## InCrBr₇ in P1̄
r2SCAN+U+rVV10 results
calculated direct gap Eg^dir: 2.02 eV

## ScRhB in P2/m
r²SCAN results
remark: the magnetic order is undecided
magnetization M: 0.00 μB/atom

## CaAlGe₃ in P3̄m1
r²SCAN results
V/N: 22.6 Å^3/atom

## GaAlTe₂ in Cmc2₁
DD-RSH-CAM with spin-orbit coupling results
calculated band-gap energy: 2.57 eV